Computed values

r2SCAN+rVV10 run on amorphous SiCN:H dielectric whose H atomic fraction is 39% (represented by Si36N22C28H54), one Kr atom, at the migration bottleneck of one glass model, centred 1.69 Å from the nearest atom before gas insertion, tightest contact 2.72 Å from guest Kr to host H (remark: not checked against measurements; the glass is a bond-switching model) finished: permeation energy barrier ΔE_perm (top of the easiest pathway through the glass, with the free gas as zero) = 0.30 eV, activation energy for diffusion, from the most stable site to the top of the easiest path through the glass = 0.60 eV, ZPVE contribution to the permeation energy barrier = 0.01 eV
PBE0-D3(BJ) on r2SCAN+rVV10 geometries run on amorphous Si4O5N2, one H2O molecule, at one cell's bottleneck, in a ring of 9 Si, 2 N and 7 O atoms, centred 2.12 Å from the nearest atom of the undisturbed glass, closest contact O to Si 2.03 Å (remark: not checked against measurements; a learned potential made the glass; for the intact gas, which may also react with the glass; a lower path may be missing; the top is approximate, as no saddle converged) finished: permeation energy barrier ΔE_perm (top of the easiest pathway through the glass, with the free gas as zero) = 0.15 eV, activation energy for diffusion, from the most stable site to the top of the easiest path through the glass = 1.24 eV
r2SCAN+rVV10 run on non-crystalline Si2N2O, one He atom, at the bottleneck of one simulation cell, within a ring of 5 Si, 3 N and 2 O, centered 1.58 Å from the nearest atom of the unperturbed glass, shortest contact He···O 1.99 Å (remark: not checked against measurements; a learned potential made the glass) finished: permeation energy barrier ΔE_perm (top of the easiest pathway through the glass, with the free gas as zero) = 1.55 eV, activation energy for diffusion, from the most stable site to the top of the easiest path through the glass = 1.55 eV, ZPVE contribution to the permeation energy barrier = 0.09 eV
PBE0-D3(BJ) on r2SCAN+rVV10 geometries run on amorphous C96H54 (a-C:H, [H] = 36 at.%), one HCl molecule, in one cell's bottleneck window, ringed by 27 C atoms, centered 1.48 Å from the nearest glass atom before guest insertion, minimum H–C separation 1.45 Å (remark: not checked against measurements; the glass is a bond-switching model; for the intact gas, which may also react with the glass) finished: permeation energy barrier ΔE_perm (top of the easiest pathway through the glass, with the free gas as zero) = 3.40 eV, activation energy for diffusion, from the most stable site to the top of the easiest path through the glass = 3.84 eV
PBE0-D3(BJ) on r2SCAN+rVV10 geometries run on ordinary-density a-SiO2 constructed with a bond-switching algorithm, one CH4 molecule, at the migration bottleneck of one glass model, inside a ring with 10 Si and 10 O members, centred 2.54 Å from the nearest atom before gas insertion, tightest contact 2.16 Å from guest H to host O (remark: not checked against measurements; the glass is a bond-switching model) finished: permeation energy barrier ΔE_perm (top of the easiest pathway through the glass, with the free gas as zero) = 0.51 eV, activation energy for diffusion, from the most stable site to the top of the easiest path through the glass = 0.80 eV
PBE0-D3(BJ) on r2SCAN+rVV10 geometries run on borophosphosilicate glass (BPSG) with 3 B and 2 P atoms per 14 Si atoms (Si28B6P4O75 cell), one H2 molecule, bottleneck in one cell, ring of 4 Si + 1 B + 2 P + 7 O, center 1.96 Å from the closest atom of the pristine glass, closest contact d(H–O) = 2.35 Å (remark: not checked against measurements; the glass is a bond-switching model) finished: permeation energy barrier ΔE_perm (top of the easiest pathway through the glass, with the free gas as zero) = 0.48 eV, activation energy for diffusion, from the most stable site to the top of the easiest path through the glass = 0.63 eV
r2SCAN on r2SCAN+rVV10 geometries run on amorphous AlN, one Kr atom (remark: not checked against measurements; a learned potential made the glass; in some cells a lower path may be missing, or the gas only turns or shifts at the saddle) finished: median permeation barrier over 5 cells (highest point on the lowest-barrier path through the glass, relative to the free gas) = 9.42 eV, median E_a for diffusion (highest transition state on the easiest route through the glass vs. the most stable site, n = 5 cells) = 5.62 eV
r2SCAN on r2SCAN+rVV10 geometries run on porous organosilicate glass (SiCOH) with two methyl groups to three Si (modelled as Si27C18O45H54), one Xe atom, at one cell's bottleneck, centred 2.54 Å from the nearest atom of the undisturbed glass, closest contact Xe to H 2.84 Å (remark: not checked against measurements; the glass is a bond-switching model) finished: permeation energy barrier ΔE_perm (top of the easiest pathway through the glass, with the free gas as zero) = 0.20 eV, activation energy for diffusion, from the most stable site to the top of the easiest path through the glass = 0.26 eV
PBE0-D3(BJ) on r2SCAN+rVV10 geometries run on H-free a-SiO_xC_y with 9 at.% C (cell composition Si42C10O64), one NO molecule, at the bottleneck of one simulation cell, within a ring of 10 Si, 1 C and 9 O, centered 2.35 Å from the nearest atom of the unperturbed glass, shortest contact N···O 2.46 Å (remark: not checked against measurements; the glass is a bond-switching model; the search can miss sites where the gas takes an electron or reacts) finished: permeation energy barrier ΔE_perm (top of the easiest pathway through the glass, with the free gas as zero) = 0.37 eV, activation energy for diffusion, from the most stable site to the top of the easiest path through the glass = 0.67 eV
r2SCAN+rVV10 run on non-crystalline Al3O3N, one H2 molecule, at the bottleneck of one simulation cell, within a ring of 4 Al, 1 N and 3 O, centered 0.94 Å from the nearest atom of the unperturbed glass, shortest contact H···O 1.60 Å (remark: not checked against measurements; a learned potential made the glass; bonds of the glass change; for the intact gas, which may also react with the glass) finished: permeation energy barrier ΔE_perm (top of the easiest pathway through the glass, with the free gas as zero) = 2.41 eV, activation energy for diffusion, from the most stable site to the top of the easiest path through the glass = 2.06 eV, ZPVE contribution to the permeation energy barrier = 0.22 eV
rev-vdW-DF2 on r2SCAN+rVV10 geometries run on fluorinated silicate glass (SiOF) containing 7 at.% F (Si36F8O68 cell), one He atom (remark: not checked against measurements; the glass is a bond-switching model) finished: median permeation barrier over 5 cells (highest point on the lowest-barrier path through the glass, relative to the free gas) = 0.16 eV, median E_a for diffusion (highest transition state on the easiest route through the glass vs. the most stable site, n = 5 cells) = 0.22 eV
r2SCAN+rVV10 run on Si22C22O33H66 model of organosilicate glass (SiCOH) with a methyl-to-silicon ratio of 1, one NH3 molecule, bottleneck geometry for a single cell: centre to nearest atom of the empty glass 2.1 Å, shortest guest–glass separation H···H 2.14 Å (remark: not checked against measurements; the glass is a bond-switching model; the gas only turns or shifts at the saddle; one of the path's saddles is unconfirmed, so the barrier may be too low; a lower path may be missing) finished: permeation energy barrier ΔE_perm (top of the easiest pathway through the glass, with the free gas as zero) = -0.04 eV, activation energy for diffusion, from the most stable site to the top of the easiest path through the glass = 0.39 eV, ZPVE contribution to the permeation energy barrier = 0.07 eV
PBE0-D3(BJ) on r2SCAN+rVV10 geometries run on amorphous SiCN:H dielectric whose H atomic fraction is 21% (represented by Si46N32C26H28), one HCl molecule, at the bottleneck of one cell, ring of 11 Si, 5 C and 6 N atoms, centered 1.77 Å from the nearest atom of the unperturbed glass, shortest contact H–H 1.42 Å (remark: not checked against measurements; the glass is a bond-switching model; for the intact gas, which may also react with the glass) finished: permeation energy barrier ΔE_perm (top of the easiest pathway through the glass, with the free gas as zero) = 0.74 eV
r2SCAN+rVV10 run on carbon-doped oxide (SiCOH) with one CH3 for every three Si (amorphous Si30C10O55H30 model), one CH4 molecule (remark: not checked against measurements; the glass is a bond-switching model; in some cells a lower path may be missing) finished: median permeation barrier over 5 cells (highest point on the lowest-barrier path through the glass, relative to the free gas) = 0.51 eV, gas permeation activation barrier with zero-point vibrational energy (free gas to the highest point on the easiest path through the amorphous matrix, median for 5 cells) = 0.61 eV, median E_a for diffusion (highest transition state on the easiest route through the glass vs. the most stable site, n = 5 cells) = 0.83 eV, median ZPE-corrected diffusion barrier over 5 cells, from the most stable site to the highest point of the easiest path through the amorphous network = 0.90 eV
PBE0-D3(BJ) on r2SCAN+rVV10 geometries run on non-crystalline HfSiO4, one Ne atom, at the bottleneck of one simulation cell, within a ring of 2 Hf, 3 Si and 5 O, centered 2.26 Å from the nearest atom of the unperturbed glass, shortest contact Ne···O 2.47 Å (remark: not checked against measurements; a learned potential made the glass; the top is approximate, as no saddle converged) finished: permeation energy barrier ΔE_perm (top of the easiest pathway through the glass, with the free gas as zero) = 0.56 eV, activation energy for diffusion, from the most stable site to the top of the easiest path through the glass = 0.67 eV
rev-vdW-DF2 on r2SCAN+rVV10 geometries run on non-crystalline Al2O3, one Ne atom, in one cell's bottleneck window, ringed by 5 aluminum and 5 oxygen atoms, centered 1.81 Å from the nearest atom of the unperturbed matrix, closest approach 2.17 Å between neon and aluminum (remark: not checked against measurements; a learned potential made the glass; bonds of the glass change) finished: permeation energy barrier ΔE_perm (top of the easiest pathway through the glass, with the free gas as zero) = 3.42 eV, activation energy for diffusion, from the most stable site to the top of the easiest path through the glass = 3.25 eV
rev-vdW-DF2 on r2SCAN+rVV10 geometries run on P-doped silica glass (PSG, atomic P/Si = 1/8, Si32P4O74 supercell), one Xe atom, at the migration bottleneck of one glass model, centred 2.83 Å from the nearest atom before gas insertion, tightest contact 3.06 Å from guest Xe to host O (remark: not checked against measurements; the glass is a bond-switching model; bonds of the glass change; the gas only turns or shifts at the saddle; counted from a lower form of the glass) finished: permeation energy barrier ΔE_perm (top of the easiest pathway through the glass, with the free gas as zero) = 1.88 eV, activation energy for diffusion, from the most stable site to the top of the easiest path through the glass = 1.90 eV
rev-vdW-DF2 on r2SCAN+rVV10 geometries run on amorphous SiOCN with 11 at.% H (Si40O40N18C10H14 model), one Ne atom, bottleneck in one cell, ring of 11 Si + 2 C + 2 N + 7 O, center 2.25 Å from the closest atom of the pristine glass, closest contact d(Ne–H) = 2.30 Å (remark: not checked against measurements; the glass is a bond-switching model; the top is approximate, as no saddle converged) finished: permeation energy barrier ΔE_perm (top of the easiest pathway through the glass, with the free gas as zero) = 0.06 eV, activation energy for diffusion, from the most stable site to the top of the easiest path through the glass = 0.17 eV
r2SCAN on r2SCAN+rVV10 geometries run on amorphous HfO2, one N2 molecule, at one cell's bottleneck, in a ring of 5 Hf and 5 O atoms, centred 1.69 Å from the nearest atom of the undisturbed glass, closest contact N to O 2.11 Å (remark: not checked against measurements; a learned potential made the glass; bonds of the glass change; for the intact gas, which may also react with the glass; a lower path may be missing) finished: permeation energy barrier ΔE_perm (top of the easiest pathway through the glass, with the free gas as zero) = 5.16 eV, activation energy for diffusion, from the most stable site to the top of the easiest path through the glass = 2.91 eV
r2SCAN on r2SCAN+rVV10 geometries run on amorphous SiO2 network averaging 1/6 OH group per Si atom (model stoichiometry Si36O75H6), one He atom (remark: not checked against measurements; the glass is a bond-switching model) finished: median permeation barrier over 5 cells (highest point on the lowest-barrier path through the glass, relative to the free gas) = 0.27 eV, median E_a for diffusion (highest transition state on the easiest route through the glass vs. the most stable site, n = 5 cells) = 0.28 eV
r2SCAN+rVV10 run on amorphous Ta2O5, one H2 molecule, at one cell's bottleneck, in a ring of 8 Ta and 8 O atoms, centred 1.5 Å from the nearest atom of the undisturbed glass, closest contact H to O 1.86 Å (remark: not checked against measurements; a learned potential made the glass; bonds of the glass change; a lower path may be missing; the top is approximate, as no saddle converged) finished: permeation energy barrier ΔE_perm (top of the easiest pathway through the glass, with the free gas as zero) = 1.06 eV, activation energy for diffusion, from the most stable site to the top of the easiest path through the glass = 1.16 eV, ZPVE contribution to the permeation energy barrier = 0.18 eV
r2SCAN+rVV10 run on amorphous SiBCN with 8 at.% H (Si28B24N54C8H10 model), one N2 molecule, at the bottleneck of a single glass model, ring made of 5 Si, 2 B and 7 N, centered 1.59 Å from the nearest atom of the undeformed glass, closest gas–glass pair N–H at 1.93 Å (remark: not checked against measurements; the glass is a bond-switching model; for the intact gas, which may also react with the glass) finished: permeation energy barrier ΔE_perm (top of the easiest pathway through the glass, with the free gas as zero) = 1.29 eV, activation energy for diffusion, from the most stable site to the top of the easiest path through the glass = 1.66 eV, ZPVE contribution to the permeation energy barrier = 0.06 eV
r2SCAN+rVV10 run on non-crystalline Nb2O5, one Ar atom, at the migration bottleneck of one glass model, inside a ring with 6 Nb and 6 O members, centred 1.82 Å from the nearest atom before gas insertion, tightest contact 2.63 Å from guest Ar to host O (remark: not checked against measurements; a learned potential made the glass; bonds of the glass change; the top is approximate, as no saddle converged) finished: permeation energy barrier ΔE_perm (top of the easiest pathway through the glass, with the free gas as zero) = 1.81 eV, activation energy for diffusion, from the most stable site to the top of the easiest path through the glass = 1.73 eV, ZPVE contribution to the permeation energy barrier = 0.03 eV
PBE0-D3(BJ) on r2SCAN+rVV10 geometries run on a-Si:H (10% H, H12Si108 cell), one Ar atom, in one cell's bottleneck window, ringed by 12 Si atoms, centered 2.18 Å from the nearest glass atom before guest insertion, minimum Ar–Si separation 2.61 Å (remark: not checked against measurements; a learned potential made the glass) finished: permeation energy barrier ΔE_perm (top of the easiest pathway through the glass, with the free gas as zero) = 5.10 eV, activation energy for diffusion, from the most stable site to the top of the easiest path through the glass = 5.05 eV